Calculated properties

formula & symmetry & case & theory & remark & result \\
\hline
intermetallic WFe4Al & F-43m & neutral Al antisite on the W site (AlW), 24 atoms per supercell & DFT (r2SCAN) & - & mean outward displacement of first-shell atoms from the defect site 0.002 Å; maximum atomic displacement in the host lattice 0.013 Å \\
Ti10Ga6N (titanium gallium nitride) & P-31m & Al on the Ga site (AlGa), x_Al = 16.7% & DFT (LDA) & - & electronic DOS in a window of about ±0.4 eV centered on the Fermi energy 0.952 states/eV per atom \\
CsRbPdSe2 & C2/m & - & SevenNet-l3i5+D3(BJ) (machine-learned potential) & - & K_0 29 GPa \\
La3Y3ScSe8 (lanthanum yttrium scandium selenide) & R-3m & neutral Sc antisite on the La site (ScLa), 30-atom simulation cell, with respect to the elemental phases & hybrid DFT (HSE06) & doubtful: it includes the strain energy of another functional's geometry & formation energy 1.4 eV \\
CsRb2IrO4 (cesium rubidium iridium oxide) & I-4m2 & S on the O site (SO), substituted fraction x = 1/16 & DFT-PBEsol & - & energy of substitution 2.0 eV \\
La3Rh2In3 & C2/m & - & DFT-PBEsol & - & volume per atom 25 Å3/atom \\
intermetallic La8Ag2Al & C2/m & (010) face, 7.7 Å slab & DFT (r2SCAN) & - & theoretical bandgap 0.0 eV \\
LiHSe & Cc & As substituting for Se, 1 in 24 & hybrid DFT (HSE06) & - & theoretical largest gap near E_F 2.146 eV; theoretical E_LUMO − E_HOMO 2.146 eV; total spin magnetic moment of the cell 1 Bohr magnetons \\
NiSiP2 & P-4m2 & neutral Si vacancy (VSi), 32-atom simulation cell, with respect to the elemental phases & PET-OMat-S (machine-learned potential) & - & formation energy 2.5 eV \\
Y5InTe4 & I4/m & (100) surface, 9.6 Å film & optB86b-vdW & - & workfunction 3.3 eV \\
intermetallic TaW6 & R-3 & - & PET-MAD-S 1.6 (machine-learned potential) & - & frequency of the lowest Γ-point optical mode (negative values denote imaginary frequencies) 123.8 cm^-1 \\
intermetallic Fe2Pt3Ni & P4/mmm & (110) face, 7.6 Å slab & hybrid DFT (HSE06) & - & electronic DOS in a window of about ±0.2 eV centered on the Fermi energy 0.373 states/eV per atom; spin polarisation near the Fermi level -32.62 %; maximum local spin moment 3.604 Bohr magnetons \\
HfTaGe (hafnium tantalum germanide) & P4/nmm & (101) face, 10.2 Å slab & DFT (r2SCAN) & - & electronic DOS in a window of about ±0.2 eV centered on the Fermi energy 0.759 states/eV per atom \\
Nb4VC2N3 & P3m1 & neutral Nb vacancy (Vac_Nb) (site 4 of 4), 40-atom simulation cell, with respect to the elemental phases & DFT-PBEsol & - & formation energy 4.2 eV \\
In3GaP4 & Pm-3m & - & BEEF-vdW & - & heat of formation 0.1 eV atom⁻¹ \\
Cd2ZnSeTe2 & I-4m2 & - & SCAN & - & theoretical largest gap near E_F 0.900 eV; theoretical E_LUMO − E_HOMO 0.900 eV \\